Formula & System & Method & Remark & Stable charge state q at E$_{F}$ = E$_{V}$ (amorphous ZrO$_{2}$) [e] & q at E$_{F}$ = E$_{CBM}$ of amorphous ZrO$_{2}$ [e] \\
\hline
near-interfacial H_i defect in an a-ZrO$_{2}$/a-Al$_{2}$O$_{3}$ stack & on the a-ZrO$_{2}$ side, 1.6 Å from interface 2, bonds: 1 O at charge +1, 2 Zr at charge -1 & HSE06 hybrid DFT & one site in one model; shallow levels aren't counted; its depth differs with its charge & 1 & -1 \\